DFT-HSE06 predicts that TiAs₂ in Pnnm (r2SCAN structure, axes c < a < b) has a Sharvin conductance per unit area through the (111) plane of 0.104 ×10¹⁵ S/m². DFT-PBEsol gives BaPd in Cmcm (r2SCAN structure, axes a < c < b) a Sharvin conductance per unit area through the (001) plane of 0.127 ×10¹⁵ S/m², a Sharvin conductance per unit area through the (100) plane of 0.0712 ×10¹⁵ S/m², a Sharvin conductance per unit area through the (010) plane of 0.0747 ×10¹⁵ S/m², a Sharvin conductance per unit area through the (110) plane of 0.0732 ×10¹⁵ S/m², a Sharvin conductance per unit area through the (101) plane of 0.110 ×10¹⁵ S/m² and a Sharvin conductance per unit area through the (011) plane of 0.125 ×10¹⁵ S/m². DFT-HSE06 predicts that Ta2Co in I4/mcm (r2SCAN structure) has a Sharvin conductance per unit area through the (001) plane of 0.559 ×10¹⁵ S/m², a Sharvin conductance per unit area through the (100) plane of 0.576 ×10¹⁵ S/m², a Sharvin conductance per unit area through the (110) plane of 0.587 ×10¹⁵ S/m², a Sharvin conductance per unit area through the (101) plane of 0.580 ×10¹⁵ S/m² and a Sharvin conductance per unit area through the (111) plane of 0.596 ×10¹⁵ S/m². DFT-r2SCAN predicts that YAgSn in P6₃mc (r2SCAN structure) has a Sharvin conductance per unit area through the (0001) plane of 0.0627 ×10¹⁵ S/m², a Sharvin conductance per unit area through the (101̄0) plane of 0.100 ×10¹⁵ S/m², a Sharvin conductance per unit area through the (112̄0) plane of 0.103 ×10¹⁵ S/m² and a Sharvin conductance per unit area through the (101̄1) plane of 0.0942 ×10¹⁵ S/m². LAK predicts that LuRu3B2 in P6/mmm (remark: not checked against measurements; the lattice has imaginary phonons at 295 K in one or more functionals) has a Sharvin conductance per unit area through the (0001) plane of 0.799 ×10¹⁵ S/m², a Sharvin conductance per unit area through the (101̄0) plane of 0.580 ×10¹⁵ S/m², a Sharvin conductance per unit area through the (112̄0) plane of 0.583 ×10¹⁵ S/m², a Sharvin conductance per unit area through the (101̄1) plane of 0.747 ×10¹⁵ S/m² and an orientation-averaged ballistic conductance per unit area of 0.670 ×10¹⁵ S/m². DFT-HSE06 gives PtAg₃ in Pm3̄m (remark: not checked against measurements) a Sharvin conductance per unit area through the (001) plane of 0.693 ×10¹⁵ S/m², a Sharvin conductance per unit area through the (110) plane of 0.731 ×10¹⁵ S/m², a Sharvin conductance per unit area through the (111) plane of 0.718 ×10¹⁵ S/m² and an orientation-averaged ballistic conductance per unit area of 0.708 ×10¹⁵ S/m².